DFT results

NbTaPdS6 (Cm, No. 8), neutral S interstitial (S_{i}), 27-atom supercell, elemental reference states by PET-OMat-S (machine-learned potential) (remark: doubtful: it includes the strain energy of another functional's geometry) => defect formation energy 1.90 eV